Computed values

an O vacancy with added H near the interface of SiO2 on the polar faces of GaN, 2.5 Å into the amorphous SiO2 from interface 1, the Ga face, (0001), of GaN against SiO2 by DFT (r2SCAN) (remark: one site in one model; the passivant doesn't stay bonded at the defect; this method missed its lab check) -> O-H bond length (charge state +1) 0.976 Å, harmonic O-H stretch wavenumber (charge state +1) 3522 cm-1, anharmonic O-H stretch wavenumber (charge state +1) 3295 cm-1, harmonic O-D stretch wavenumber (charge state +1) 2564 cm-1, anharmonic O-D stretch wavenumber (charge state +1) 2443 cm-1